When the reaction Ru(PhEt)(Et-chd) → Ru(PhEt)* + Et-chd (Ru(PhEt)(Et-chd) = (1-ethyl-1,4-cyclohexadiene)(ethylbenzene)ruthenium) at a full inhibitor layer of bis(dimethylamino)dimethylsilane (bound by SiMe2(NMe2)2 + H* → SiC4H12N* + C2H7N; 2.1 per nm²) on amorphous SiO2 surface bearing 4.1 OH groups per nm² (lateral cell area: 1.45 nm²) is calculated with HSE06-D3(BJ)//r2SCAN+rVV10 (remark: not checked against measurements; from a constrained structure, not a true saddle; one patch of a glass that a learned potential made; the slab has a lower form; the true top may be higher), the saddle-point energy relative to the isolated reactants is 2.21 eV, the energy barrier with respect to the adsorbed state is 3.14 eV and the transition-state energy difference between the inhibited and uninhibited surfaces (inhibited − uninhibited, each at its best site) is 1.84 eV.

We ran optB88-vdW//r2SCAN+rVV10 on the reaction HfCl4 → HfCl3* + Cl* at a full inhibitor layer of pentanenitrile (bound by BuCN → C5H8N* + ½ H2; 2.5 per nm²), less one molecule per cell, on clean ruthenium (0001) surface (lateral cell area: 1.57 nm²) (remark: not checked against measurements; other bonds change too) and found that its saddle-point energy relative to the isolated reactants is -2.83 eV, its energy barrier with respect to the adsorbed state is 0.31 eV, its transition-state energy difference between the inhibited and uninhibited surfaces (inhibited − uninhibited, each at its best site) is -0.58 eV and its energy of the adsorbed products relative to the separated reactants is -2.86 eV.

When the reaction Mo(CO)6 → MoC6O6(NH2)* (in which the surface's Si-N bond parts, with what it took from the surface in brackets) at a full inhibitor layer of acetic acid (bound by AcOH + NH2* → C2H3O2* + NH3; 4.3 per nm²), less one molecule per cell, on a-Si3N4 surface bearing 4.3 NH2 groups and 4.3 NH groups per nm² (lateral cell area: 1.16 nm²) is calculated with ωB97M-V//r2SCAN+rVV10 (remark: not checked against measurements; its edge-sharing tetrahedra may be unusually reactive; one patch of a glass that a learned potential made; the slab has a lower form), the saddle-point energy relative to the isolated reactants is 1.13 eV, the energy barrier with respect to the adsorbed state is 1.80 eV, the transition-state energy difference between the inhibited and uninhibited surfaces (inhibited − uninhibited, each at its best site) is -0.03 eV and the energy of the adsorbed products relative to the separated reactants is -0.52 eV.

When the reaction O-H* + MoO2Cl2 → O-MoO2Cl* + HCl at a full inhibitor layer of bis(dimethylamino)dimethylsilane (bound by SiMe2(NMe2)2 + H* → SiC4H12N* + C2H7N; 1.8 per nm²), less one molecule per cell, on amorphous Al2O3 surface bearing 7.2 OH groups per nm² (lateral cell area: 1.11 nm²) is calculated with r2SCAN+rVV10 (remark: not checked against measurements; one patch of a glass that a learned potential made; the slab has a lower form), the saddle-point energy relative to the isolated reactants is -0.75 eV, the energy barrier with respect to the adsorbed state is 0.70 eV, the energy of the adsorbed products relative to the separated reactants is -1.28 eV and the energy of the separated products relative to the separated reactants is -0.79 eV.

We ran optB88-vdW//r2SCAN+rVV10 on the reaction [C2H3O2]* + Zr(NMe2)4 → NMe2* + [C2H3O2]Zr(NMe2)3* (Zr(NMe2)4 = tetrakis(dimethylamido)zirconium) at a full inhibitor layer of acetic acid (bound by AcOH → C2H3O2* + ½ H2; 5.6 per nm²) on clean (100) surface of TiN (lateral cell area: 1.78 nm²) (remark: not checked against measurements; a higher saddle may lie on the way; an unconfirmed saddle) and found that its saddle-point energy relative to the isolated reactants is 1.48 eV.

When the reaction [C4H9S]* + InMe3 → Me* + [C4H9S]InMe2* (InMe3 = trimethylindium) at a full inhibitor layer of butanethiol (bound by BuSH → C4H9S* + ½ H2; 5.9 per nm²), less one molecule per cell, on bare Mo(110) (1.54 nm² cell) is calculated with rev-vdW-DF2//r2SCAN+rVV10 (remark: not checked against measurements; from a constrained structure, not a true saddle), the saddle-point energy relative to the isolated reactants is -0.34 eV.

We ran ωB97M-V//r2SCAN+rVV10 on the reaction [C5H13O2Si]* + Ru(tmm)(CO)3 → [C5H13O2Si]Ru(tmm)(CO)2* + CO (Ru(tmm)(CO)3 = tricarbonyl(trimethylenemethane)ruthenium) at a full inhibitor layer of trimethoxy(propyl)silane (bound by Si(nPr)(OMe)3 + H* → SiC5H13O2* + CH4O; 2.5 per nm²), less one molecule per cell, on amorphous HfO2 surface bearing 6.7 OH groups per nm² (lateral cell area: 1.19 nm²) (remark: not checked against measurements; an unconfirmed saddle; one patch of a glass that a learned potential made) and found that its saddle-point energy relative to the isolated reactants is 0.94 eV and its energy barrier with respect to the adsorbed state is 1.67 eV.

We ran r2SCAN+rVV10 on the reaction [C6H5N]H* + HfCp2Cl2 → [C6H5N]Hf(C5H5)2Cl* + HCl (HfCp2Cl2 = dichlorobis(cyclopentadienyl)hafnium) at a full inhibitor layer of aniline (bound by aniline → C6H6N* + ½ H2; 2.0 per nm²) on clean tungsten (110) surface (lateral cell area: 1.48 nm²) (remark: not checked against measurements; from a constrained structure, not a true saddle) and found that its saddle-point energy relative to the isolated reactants is 0.01 eV and its energy barrier with respect to the adsorbed state is 1.05 eV.

When the reaction [C5H9O2]* + Hf(NMe2)4 → NMe2* + [C5H9O2]Hf(NMe2)3* (Hf(NMe2)4 = tetrakis(dimethylamido)hafnium) at a full inhibitor layer of pivalic acid (bound by tBuCOOH → C5H9O2* + ½ H2; 3.4 per nm²) on clean copper (111) surface (lateral cell area: 1.48 nm²) is calculated with optB88-vdW//r2SCAN+rVV10 (remark: not checked against measurements; from a constrained structure, not a true saddle), the saddle-point energy relative to the isolated reactants is 1.42 eV and the energy barrier with respect to the adsorbed state is 2.22 eV.